Simulation summary

crystal	symmetry	case	method	remark	result
triclinic Sc$_{6}$Ge$_{2}$PS$_{3}$	P$\bar{1}$	O-on-S substitution ($\mathrm{O_{S}}$) (site 1 of 2), substituted fraction x = 1/9	hybrid DFT (HSE06)	doubtful: it includes the strain energy of another functional's geometry	substitution energy -0.2 eV
monoclinic Al$_{4}$In$_{4}$P$_{3}$As$_{5}$	Cm	-	vdW-DF3-opt2	-	calculated widest gap near the Fermi level 0.749 eV; calculated gap between filled and empty levels 0.749 eV
orthorhombic TiGe$_{3}$O$_{8}$	Pmmm	Ga-on-Ge substitution ($\mathrm{Ga_{Ge}}$) (site 2 of 3), substituted fraction x = 1/9	hybrid DFT (HSE06)	-	substitution energy 2.1 eV
orthorhombic Ir$_{4}$RuSc$_{6}$	Immm	-	DFT (r2SCAN)	-	volume 18 Å³/atom